First-principles data

Q: What does r2SCAN+rVV10 with HSE06 band edges give for Heusler Co₂MnGe(110) on a cubic Cu₃TaSe₄(110) substrate (remark: this method failed a lab check: a barrier's change between two metals on one substrate)?
A: The n-type barrier height is 1.09 eV and the p-type barrier height is 1.31 eV.

Q: What does r2SCAN+rVV10 with HSE06 band edges give for C15 ScNi₂(100) on an orthorhombic Mg₂SiO₄(010) substrate (remark: this method failed a lab check: a barrier's change between two metals on one substrate)?
A: The n-type barrier height is 2.12 eV and the p-type barrier height is 4.66 eV.

Task: estimate the r2SCAN with HSE06 band edges result for the interface between Pt₇Cu and c-BN(001) (remark: this method failed its lab check).
Answer: n-type barrier height 3.10 eV and p-type barrier height 2.68 eV

Task: estimate the r2SCAN+rVV10 with HSE06 band edges result for Fm-3m TaC(100) on F-43m AlP(110) (remark: this method failed a lab check: a barrier's change between two metals on one substrate).
Answer: n-type barrier height 0.90 eV and p-type barrier height 1.36 eV

Task: estimate the r2SCAN+rVV10 with HSE06 band edges result for monolayer SnS on Pt(100) (remark: the sheet didn't stay whole; this method failed a lab check: a barrier's change between two contacts, against spectra).
Answer: n-type barrier height 0.956 eV and p-type barrier height 1.182 eV

Task: estimate the r2SCAN+rVV10 with HSE06 band edges result for fcc Th(110) on an orthorhombic Sr₃GeO(100) substrate (remark: this method failed a lab check: a barrier's change between two metals on one substrate).
Answer: n-type barrier height 0.63 eV and p-type barrier height 0.03 eV

Task: estimate the r2SCAN with HSE06 band edges result for the interface between YIn and SiGe(001) (remark: this method failed its lab check).
Answer: n-type barrier height 0.19 eV and p-type barrier height 0.84 eV

Task: estimate the r2SCAN with hybrid band edges result for La₀.₆Zr₀.₄O₁.₇ on top of AlGaAs₂ (remark: a learned potential made the glass; this method failed its lab check).
Answer: conduction band offset (La₀.₆Zr₀.₄O₁.₇ relative to AlGaAs₂) 1.336 eV and valence band offset (barrier for holes) 2.476 eV

Task: estimate the r2SCAN with HSE06 band edges result for Hf3Rh5 on AlGaN2(0001) (remark: this method failed its lab check).
Answer: n-type barrier height 2.16 eV and p-type barrier height 2.02 eV

Q: What does r2SCAN+rVV10 with HSE06 band edges give for Td-WTe₂(001) on an orthorhombic BaTiO₃(010) substrate (remark: this method failed a lab check: a barrier's change between two metals on one substrate)?
A: The n-type barrier height is 1.14 eV and the p-type barrier height is 2.38 eV.

Q: What does r2SCAN with HSE06 band edges give for the interface between Na and c-BN(001) (remark: this method failed its lab check)?
A: The n-type barrier height is 1.32 eV and the p-type barrier height is 4.46 eV.

Q: What does r2SCAN with HSE06 band edges give for Er3Si5 on BAs(001) (remark: this method failed a lab check: a barrier's change between two contacts on one III–V crystal; this method failed a lab check: a barrier's change between two nitrides or other such compounds on Si or Ge; 4f levels left out)?
A: The n-type barrier height is 1.25 eV and the p-type barrier height is 0.51 eV.

Task: estimate the r2SCAN+rVV10 with HSE06 band edges result for body-centered tetragonal In(101) on an orthorhombic Si₂N₂O(010) substrate (remark: this method failed a lab check: a barrier's change between two metals on one substrate).
Answer: n-type barrier height 4.17 eV and p-type barrier height 2.48 eV

Q: What does r2SCAN with HSE06 band edges give for the interface between Y₃Si₅ and Si(110), with interfacial Ba (remark: this method failed its lab check)?
A: The n-type barrier height is 0.48 eV and the p-type barrier height is 0.64 eV.

Q: What does r2SCAN with HSE06 band edges give for the interface between Zn and Ge(001)?
A: The n-type barrier height is 0.65 eV and the p-type barrier height is 0.00 eV.

Task: estimate the r2SCAN with HSE06 band edges result for the interface between La₅Si₃ and Si(001), with interfacial Sc (remark: this method failed its lab check).
Answer: n-type barrier height 0.28 eV and p-type barrier height 0.84 eV

Task: estimate the r2SCAN+rVV10 with HSE06 band edges result for rutile RuO₂(110) on a SiO₂(001) [P4₁2₁2] substrate (remark: this method failed a lab check: a barrier's change between two metals on one substrate).
Answer: n-type barrier height 4.70 eV and p-type barrier height 2.85 eV

Task: estimate the r2SCAN with HSE06 band edges result for the interface between VPt and CdTe(001) (remark: this method failed its lab check).
Answer: n-type barrier height 0.74 eV and p-type barrier height 0.50 eV

Task: estimate the r2SCAN+rVV10 with HSE06 band edges result for cubic Ir(100) on a tetragonal Ba₂HfS₄(101) substrate (remark: this method failed a lab check: a barrier's change between two metals on one substrate).
Answer: n-type barrier height -0.21 eV and p-type barrier height 1.83 eV

Task: estimate the r2SCAN+rVV10 with HSE06 band edges result for the Au(001)–YF₃(010) interface.
Answer: n-type barrier height 4.43 eV

Q: What does r2SCAN+rVV10 with HSE06 band edges give for hcp Er(10-10) on a cubic Si(100) substrate (remark: this method failed a lab check: a barrier's change between two metals on one substrate; 4f levels left out)?
A: The n-type barrier height is 0.24 eV and the p-type barrier height is 0.88 eV.
Measurements on Er on Si find a Schottky barrier for electrons of 0.39 eV (n-type; contact is a silicide of the listed metal) and a Schottky barrier for holes of 0.68 eV (p-type Si, not corrected for image force, I-V).

Task: estimate the r2SCAN with HSE06 band edges result for the interface between Ba and ZnS(110) (remark: this method failed a lab check: a barrier's change between two contacts on one III–V crystal; this method failed a lab check: a barrier's change between two nitrides or other such compounds on Si or Ge).
Answer: n-type barrier height 1.10 eV and p-type barrier height 2.26 eV

Q: What does r2SCAN with HSE06 band edges give for the interface between V and 6H-SiC(0001) (remark: this method failed its lab check)?
A: The n-type barrier height is 0.74 eV and the p-type barrier height is 2.17 eV.

Task: estimate the r2SCAN with HSE06 band edges result for Ru2B3 on 6H-SiC(0001) (remark: this method failed its lab check).
Answer: n-type barrier height -0.23 eV and p-type barrier height 3.14 eV

Task: estimate the r2SCAN with HSE06 band edges result for the interface between CaGe₂ and 6H-SiC(000-1) (remark: this method failed its lab check).
Answer: n-type barrier height 2.70 eV and p-type barrier height 0.21 eV

Q: What does r2SCAN+rVV10 with HSE06 band edges give for the Mo(100)–1L WS₂ interface (remark: this method failed a lab check: a barrier's change between two contacts, against spectra)?
A: The n-type barrier height is 0.70 eV and the p-type barrier height is 1.366 eV.

Q: What does r2SCAN with HSE06 band edges give for ErH2 on AlGaN2(000-1) (remark: this method failed its lab check; 4f levels left out)?
A: The n-type barrier height is 1.00 eV and the p-type barrier height is 3.18 eV.

Task: estimate the r2SCAN+rVV10 with HSE06 band edges result for the NiSi₂(111)–1L GaSe interface (remark: this method failed a lab check: a barrier's change between two contacts, against spectra).
Answer: n-type barrier height 1.192 eV and p-type barrier height 1.796 eV

Task: estimate the r2SCAN+rVV10 with HSE06 band edges result for tetragonal MnAl(001) on a tetragonal ZnSnAs₂(100) substrate (remark: this method failed a lab check: a barrier's change between two metals on one substrate).
Answer: n-type barrier height 0.20 eV and p-type barrier height 0.44 eV

Task: estimate the r2SCAN+rVV10 with HSE06 band edges result for the Cr(110)–AlF₃(10−10) interface.
Answer: n-type barrier height 3.25 eV

Task: estimate the r2SCAN with HSE06 band edges result for the interface between MgY and ZnO(10-10) (remark: this method failed its lab check).
Answer: n-type barrier height -0.50 eV and p-type barrier height 3.00 eV

Task: estimate the r2SCAN+rVV10 with HSE06 band edges result for the Pt(111)–polar orthorhombic hafnia-structured ZrO₂(110) interface.
Answer: n-type barrier height 2.86 eV